DFT results

1. gaseous In(NHMe)3, name: tris(methylamido)indium: ωB97M-V//ωB97X-D3(BJ) (remark: not checked against measurements) first vertical ionization energy 8.13 eV, adiabatic ionization potential 7.54 eV, adiabatic electron affinity Eea 0.53 eV, VDE of the anion 1.32 eV
2. gaseous ZrF4(NHMe2), name: (dimethylamine)tetrafluorozirconium: B2GP-PLYP-D3(BJ)//ωB97X-D3(BJ) (remark: not checked against measurements) first vertical ionization energy 11.23 eV, first adiabatic ionization energy (cation fragmented but still loosely held together) 8.95 eV
3. gaseous GeCl3(SMe), name: trichloro(methanethiolato)germane: ωB97M-V//ωB97X-D3(BJ) (remark: not checked against measurements) first vertical ionization energy 9.83 eV, adiabatic ionization potential 9.39 eV, vertical electron affinity EA_v 0.26 eV, adiabatic electron affinity Eea 1.61 eV, VDE of the anion 3.29 eV
4. gaseous SiFBr2, name: dibromofluorosilyl radical: r2SCAN-D4//ωB97X-D3(BJ) (remark: not checked against measurements) first vertical ionization energy 9.17 eV, vertical electron affinity EA_v 1.79 eV, adiabatic electron affinity Eea 2.75 eV, VDE of the anion 3.49 eV
5. gaseous BCl2(PH3), name: dichloro(phosphine)boron: PBE0-D3(BJ)//ωB97X-D3(BJ) (remark: not checked against measurements) first vertical ionization energy 6.72 eV, adiabatic ionization potential 6.27 eV, vertical electron affinity EA_v 0.16 eV, adiabatic electron affinity Eea 0.86 eV, VDE of the anion 2.98 eV
6. gaseous SiCl3(OiPr), name: trichloro(isopropoxy)silane: PBE0-D3(BJ)//ωB97X-D3(BJ) (remark: not checked against measurements) first vertical ionization energy 10.55 eV, adiabatic ionization potential 9.92 eV, adiabatic electron affinity Eea 0.44 eV, VDE of the anion 2.61 eV
7. gaseous BaH, name: barium monohydride: r2SCAN-D4//ωB97X-D3(BJ) (remark: not checked against measurements) first vertical ionization energy 4.75 eV, adiabatic ionization potential 4.72 eV, vertical electron affinity EA_v 0.63 eV, adiabatic electron affinity Eea 0.65 eV, VDE of the anion 0.67 eV
8. gaseous Re(NMe2), name: (dimethylamido)rhenium: CCSD(T)//ωB97X-D3(BJ) (remark: not checked against measurements) first vertical ionization energy 6.83 eV, vertical electron affinity EA_v 0.53 eV, adiabatic electron affinity Eea 0.78 eV
9. gaseous CF3OCF=CF2, name: perfluoro(methyl vinyl ether): CCSD(T)//ωB97X-D3(BJ) first vertical ionization energy 10.74 eV, adiabatic ionization potential 9.68 eV, adiabatic electron affinity Eea 0.25 eV
10. gaseous RuClBr3, name: tribromochlororuthenium: B2GP-PLYP-D3(BJ)//ωB97X-D3(BJ) (remark: not checked against measurements) first vertical ionization energy 8.80 eV, adiabatic ionization potential 8.81 eV
11. gaseous SiHCl2, name: dichlorosilyl radical: ωB97M-V//ωB97X-D3(BJ) (remark: not checked against measurements) first vertical ionization energy 8.82 eV, vertical electron affinity EA_v 1.51 eV, VDE of the anion 3.11 eV
12. gaseous SiH(NH2)3, name: triaminosilane: CCSD(T)//ωB97X-D3(BJ) (remark: not checked against measurements) first vertical ionization energy 9.41 eV, adiabatic ionization potential 8.86 eV
13. gaseous In(NH2), name: amidoindium: CCSD(T)//ωB97X-D3(BJ) (remark: not checked against measurements) first vertical ionization energy 8.66 eV, adiabatic ionization potential 7.93 eV
14. gaseous CrO2(OH)2, name: dihydroxodioxochromium: r2SCAN-D4//ωB97X-D3(BJ) (remark: not checked against measurements; the double hybrid and the other functionals disagree) first vertical ionization energy 11.45 eV, adiabatic ionization potential 10.88 eV, vertical electron affinity EA_v 1.38 eV, adiabatic electron affinity Eea 2.33 eV, VDE of the anion 3.13 eV
15. gaseous MoH2F4, name: tetrafluorodihydridomolybdenum: B2GP-PLYP-D3(BJ)//ωB97X-D3(BJ) (remark: not checked against measurements) first vertical ionization energy 11.84 eV, IE_ad (rearranged cation structure) 8.23 eV, vertical electron affinity EA_v 2.72 eV, adiabatic electron affinity Eea 3.33 eV, VDE of the anion 3.78 eV
16. gaseous PtO3, name: platinum trioxide: CCSD(T)//ωB97X-D3(BJ) (remark: not checked against measurements) first vertical ionization energy 11.23 eV, vertical electron affinity EA_v 2.86 eV, adiabatic electron affinity Eea 3.18 eV, VDE of the anion 3.21 eV